| Formula | Space group | Theory | Volume [Å³/atom] |
|---|---|---|---|
| monoclinic Gd$_{2}$Fe$_{3}$Ni$_{7}$ intermetallic | C2/m, monoclinic | r²SCAN | 14.0 |
| MgZnSi2P4 | C2 | r²SCAN+rVV10 | 19.8 |
| rhombohedral AcPb$_{3}$ intermetallic | R$\bar{3}$m, rhombohedral | r²SCAN | 32.4 |
| rhombohedral Gd$_{2}$ZnAs$_{2}$O | R$\bar{3}$m, rhombohedral | LAK | 21.4 |